r2SCAN+rVV10 run on two-layer Al2Si2O5(OH)4 (bulk space group 1) (remark: this method failed a lab check: normal stiffness) finished: interfacial normal stiffness = 96.5 GPa/nm
r2SCAN+rVV10 run on LaAlO3 (110) (Pm-3m) (distorted by relaxation)/Rh (110) (Fm-3m) interface (remark: this method missed its lab check) finished: film's through-thickness static dielectric constant κ = 29.7
r2SCAN+rVV10 run on Co (0001) on CaCO3 (10−14) (calcite type) finished: metal–substrate distance = 2.35 Å
dielectric-dependent PBE0 run on film of a-Mg0.6Ti0.4O1.4 on GaN (remark: a learned potential made the glass) finished: computed E_g of the dielectric = 5.850 eV
r2SCAN+rVV10 with HSE06 band edges run on Ir (111) on GaPO4 (01−12) (berlinite type) finished: E_c − E_F at the interface = 2.70 eV
r2SCAN run on ZrSi2 on 6H-SiC(000-1) finished: interface energy E_int = 1.72 J/m²
r2SCAN+rVV10 run on YGa2 (10-11) (P6/mmm)/CoSn2 (100) (I4/mcm) interface finished: work of separation per unit area = 1.54 J/m², shortest nearest-neighbor distance across the interface = 2.67 Å, Φ(YGa2) − Φ(CoSn2) = -0.28 eV
r2SCAN+rVV10 run on TiAl(101) on C(111) (diamond structure) finished: metal–substrate distance = 1.85 Å